{"formula": "Ca4SiS2", "sg": "Cmmm", "xc": "r²SCAN", "calculated band gap [eV]": 0.00}
{"formula": "Zr3CdB4", "sg": "P-6m2", "xc": "r²SCAN", "mean surface energy of the equilibrium shape [J/m²]": 2.01, "share of the equilibrium shape on its main form of face [%]": 34, "flatness of the equilibrium shape": 1.51, "elongation of the equilibrium shape": 1, "sphericity of the equilibrium shape": 0.92, "formation energy of a 5 nm particle [eV per atom]": -0.589}
{"formula": "CsAgHg2Si2Te6", "sg": "P-1", "xc": "r²SCAN+rVV10", "remark": "with most of the surface rearranged", "elongation of the equilibrium shape": 1.15, "share of the equilibrium shape on its main form of face [%]": 26, "mean surface energy of the equilibrium shape [J/m²]": 0.28, "formation energy of a 5 nm particle [eV per atom]": -0.218, "sphericity of the equilibrium shape": 0.89}
{"formula": "Si2(CN2)N2", "sg": "Aea2", "xc": "r²SCAN+rVV10", "formation energy [eV per atom]": -0.80}
{"formula": "Ca2Cu2Ga", "sg": "Immm", "case": "(310) surface", "xc": "r²SCAN", "surface energy [J/m²]": 0.90}
{"formula": "Cd4AuAl(BF4)4F12", "sg": "P-1", "xc": "r²SCAN+rVV10", "volume [Å³ per atom]": 11.9}
{"formula": "TiMoAl2Si2", "sg": "Pmma", "xc": "r²SCAN", "bulk modulus [GPa]": 146}
{"formula": "CsCuTe", "sg": "Pmma", "xc": "HSEsol", "calculated band gap [eV]": 2.02}
{"formula": "NiSnO3", "sg": "R3c", "xc": "HSE06", "magnetic moment [μB per atom]": 0.00}
{"formula": "Ba5Sr2O5(O2)2", "sg": "I4/mmm", "xc": "r²SCAN", "shear modulus [GPa]": 39, "Young's modulus [GPa]": 99}
{"formula": "SrZn2P2(0001) surface", "sg": "P-3m1", "xc": "r²SCAN", "surface energy [J/m²]": 0.58}
{"formula": "Ag2PbO2", "sg": "C2/c", "xc": "r²SCAN", "electronic permittivity by r2SCAN": 6.84}
{"formula": "Nb7MoCo8Sn8(110) surface", "sg": "F-43m", "case": "nonmagnetic calculation", "xc": "r²SCAN", "surface energy [J/m²]": 2.10}
{"formula": "In2AlAs3", "sg": "Cmc21", "case": "interstitial H (H_i)", "xc": "the study of a defect (r²SCAN+rVV10, against HSE06's band edges)", "defect's formation energy in mid-gap, under the growth that favours it [eV]": 1.86}
{"formula": "ScCr6Te8", "sg": "P-3m1", "xc": "r²SCAN+rVV10", "density [g/cm³]": 6.20, "energy above competing phases [meV/atom]": 26, "cohesive energy [eV/atom]": 3.68, "states at Fermi level [per eV per atom]": 0.21}
{"formula": "K9Ni5Sn5O19", "sg": "P1", "case": "neutral Sn monovacancy (V_Sn)", "xc": "r²SCAN+U", "change of the net moment by a vacancy [μB]": 0.00}
{"formula": "Ni2Pt", "sg": "P21/m", "xc": "r²SCAN", "calculated band gap [eV]": 0.00}
{"formula": "ordered Cs0.5Li0.5I", "sg": "Cmc21", "xc": "HSE06", "calculated least direct gap [eV]": 4.78, "calculated band gap with spin-orbit coupling [eV]": 4.55}
{"formula": "Sc2TaRe3(0001) surface", "sg": "R-3m", "xc": "r²SCAN", "work function [eV]": 2.74}
{"formula": "InVTe2O8", "sg": "P21/c", "xc": "HSE06", "calculated band gap [eV]": 4.09}
{"formula": "TaS2Br2", "sg": "Fddd", "xc": "HSE06", "calculated least direct gap [eV]": 2.51}
{"formula": "YPt2Ga", "sg": "P63/mmc", "xc": "r²SCAN", "calculated band gap [eV]": 0.00}
{"formula": "Rb4Sc19In10", "sg": "P-3m1", "xc": "r²SCAN+rVV10", "density [g/cm³]": 3.85, "energy above competing phases [meV/atom]": 54, "cohesive energy [eV/atom]": 3.71, "states at Fermi level [per eV per atom]": 0.85}
{"formula": "Ba6Pd5(10-14) surface", "sg": "R-3", "xc": "r²SCAN", "surface energy [J/m²]": 0.38}
{"formula": "Hf3N4", "sg": "R-3m", "xc": "r²SCAN", "formation energy [eV per atom]": -1.82}
{"formula": "LuAlO3", "sg": "Pnma", "xc": "PBEsol", "magnetic moment [μB per atom]": 0.00}
{"formula": "FeNiPt", "sg": "Cmmm", "xc": "r²SCAN", "magnetic moment [μB per atom]": 1.49}
{"formula": "CsAg2Zn2AsTe2", "sg": "P-4m2", "xc": "r²SCAN+rVV10", "formation energy [eV per atom]": -0.40}
{"formula": "K2GaAlO4", "sg": "C2", "xc": "HSE06", "calculated least direct gap [eV]": 4.95}
{"formula": "KYThTiO6", "sg": "P4/nmm", "xc": "r²SCAN+rVV10", "density [g/cm³]": 6.03, "energy above competing phases [meV/atom]": 14, "cohesive energy [eV/atom]": 6.96}
{"formula": "TlB4O6", "sg": "R-3", "xc": "r²SCAN", "formation energy [eV per atom]": -2.24}
{"formula": "SrMo2O7", "sg": "R-3m", "xc": "r²SCAN", "volume [Å³ per atom]": 27.4}